I atom transfer from adsorbed SiF₂I to the Si-terminated C54-TiSi₂(111) surface, leaving SiF₂* by optB88-vdW//rev-vdW-DF2 (remark: not checked against measurements) → ΔE_r (each adsorbed species calculated separately) -0.05 eV
CH₃CH* → CH₃C* + H* on the Sc/Si-terminated ScSi(010) surface (lattice constants c < a < b) by r²SCAN+rVV10//rev-vdW-DF2 (remark: not checked against measurements) → ΔE_r (each adsorbed species calculated separately) -0.35 eV
4H-SiC(000-1) with single-bilayer steps and hydrogen passivation everywhere but the reaction site, reaction SiHCl(g) → SiHCl* (addition to dangling bonds; the Si atom bridges the two sites) at an atom of a step's edge and a top atom bonded to it (bare Si and bare C), 2.62 nm² slab cell by rev-vdW-DF2//r²SCAN+rVV10 (remark: not checked against measurements; other bonds change too) → ΔE_rxn from the separated reactants to the product -2.97 eV
*SiH(CH₃)₂ → *Si(CH₃)₂ + *H over Cu(111) by r²SCAN+rVV10//rev-vdW-DF2 (remark: not checked against measurements) → ΔE_r (each adsorbed species calculated separately) 0.10 eV
the reaction C2H2* → CHC* + H* on Si-terminated CoSi2(111) by optB88-vdW//rev-vdW-DF2 (remark: not checked against measurements) → ΔE_r (each adsorbed species calculated separately) 0.92 eV
bare Ru(0001) surface, reaction Ru(dmpd)2 → C14H21Ru* + H* (by C-H scission; Ru(dmpd)2 = bis(2,4-dimethylpentadienyl)ruthenium) at a full inhibitor layer of acetic acid (bound by AcOH → C2H3O2* + ½ H2; 7.6 per nm²), less one molecule per cell,, lateral cell area: 1.57 nm² by r²SCAN+rVV10 (remark: not checked against measurements; a product has no bond to the surface, and might desorb) → ΔE_rxn (separated reactants → adsorbed products) 0.45 eV
elementary step MoOCl* + * → MoCl* + O* on Mo₃Si(110) with Si termination by RPBE//rev-vdW-DF2 (remark: this method puts whole depositions too far uphill) → ΔE_r (each adsorbed species calculated separately) 0.29 eV
amorphous SiO₂ with a surface OH concentration of 4.1 × 10¹⁴ cm⁻², etch step (*O)SiCl3 + HCl(g) + H2O(g) → *OH + H2O(g) + SiCl4(g) (HCl breaking the last Si-O back bond, with H2O as the proton's relay; once the site has reacted with 2 HCl), Si site with initial bond lengths Si-O 1.61 Å and Si-Cl 2.01, 2.03, 2.04 Å, breaking the 1.61 Å bond, 1.45 nm² cell by r²SCAN+rVV10 (remark: not checked against measurements; one patch of a glass that a learned potential made; one site of one small amorphous model; the surface is metastable, as it has a lower form) → overall reaction energy (isolated reactants to isolated products) 0.25 eV, ΔE_rxn from isolated reactants to adsorbed products (before desorption) -0.43 eV, combined desorption energy of the two volatile products 0.68 eV
elementary step CH₃C(CH)CH* → CH₃CCH* + CH* on RhAl(110) with mixed Al/Rh termination by RPBE//rev-vdW-DF2 (remark: not checked against measurements) → ΔE_r (each adsorbed species calculated separately) 0.22 eV
clean Si(001) 2×1, reaction SiH3Cl(g) → SiH2Cl* + H* (dissociative adsorption) at neighbouring atoms of two dimers in one row (bare Si and bare Si), 2.36 nm² slab cell by HSE06-D3(BJ)//r²SCAN+rVV10 (remark: not checked against measurements; the path was followed in a higher electronic state) → ΔE_rxn from the separated reactants to the product -2.32 eV
SiH₂Cl₂* → SiHCl₂* + H* on Co-precovered Co/Si-terminated CoSi(100) (20.5 Co/nm²), simulation cell of 1.17 nm² in the surface plane by r²SCAN+rVV10//rev-vdW-DF2 (remark: not checked against measurements; the energy of spin polarization is rev-vdW-DF2's; it may split as it lands; an adsorbed state may be short-lived; the slab's lower magnetic state isn't used) → ΔE_r (each adsorbed species calculated separately) -2.57 eV
surface-mediated loss of the CH₃N(CH₃)CH₂C(CH₃)O ligand, Cu(CH₃N(CH₃)CH₂C(CH₃)O)* → Cu* + CH₃N(CH₃)CH₂C(CH₃)O*, on Al-terminated θ-CuAl₂(001) by r²SCAN+rVV10//rev-vdW-DF2 (remark: this method puts whole depositions too far uphill; the surface itself rearranges) → ΔE_r (each adsorbed species calculated separately) -0.44 eV